First-principles data

BEEF-vdW run on MgSn3 (I4/mmm), substitutional In impurity at the Sn site (site 2 of 2), 1 out of 24 (remark: doubtful: it includes the strain energy of another functional's geometry) finished: substitution energy = -0.13 eV
PET-OMAD-S (machine-learned potential) run on Ag2AsCuS4 (I-4), substitutional Pb impurity at the Ag site (site 1 of 2), 1 out of 8 finished: substitution energy = 0.19 eV
PBEsol run on beta-Sr2SiO4 (P21/c), Ge substituting for O (site 3 of 4), 1 in 16 finished: substitution energy = 8.36 eV
SevenNet-0 (machine-learned potential) run on NbSe2 (P-6m2), substitutional Si impurity at the Se site (site 4 of 4), 1 out of 24 (remark: doubtful: it includes the strain energy of another functional's geometry) finished: substitution energy = 2.22 eV
r2SCAN+SOC run on IrRuScTa (F-43m), substitutional Hf impurity at the Ta site, 1 out of 8 finished: substitution energy = -1.20 eV
optPBE-vdW run on Nb2Pd9Y (I4/mmm), substitutional Zn impurity at the Pd site (site 1 of 4), 1 out of 18 (remark: doubtful: it includes the strain energy of another functional's geometry) finished: substitution energy = 0.72 eV
r²SCAN run on AuLa2 (Pnma), substitutional Ag impurity at the Au site, 1 out of 8 finished: substitution energy = 1.37 eV
HSE06 run on MoS2Se2W (P-6m2), substitutional Cr impurity at the W site (next to 6 S), 1 out of 6 (remark: doubtful: it includes the strain energy of another functional's geometry) finished: substitution energy = 1.99 eV
HSE06 run on chalcopyrite CuGaSe2, substitutional As impurity at the Ga site, 1 out of 8 (remark: doubtful: it includes the strain energy of another functional's geometry) finished: substitution energy = 2.73 eV
r2SCAN+SOC run on CN3Y8 (R-3m), substitutional La impurity at the Y site (next to 3 N), 1 out of 32 finished: substitution energy = 0.52 eV
HSE06 run on BiLa6Sn (P4/mmm), substitutional Mg impurity at the Sn site, 1 out of 4 finished: substitution energy = 2.06 eV
PBEsol run on Cu3GaGe4La2 (P-4m2), substitutional In impurity at the Ge site (site 1 of 3), 1 out of 16 finished: substitution energy = 0.50 eV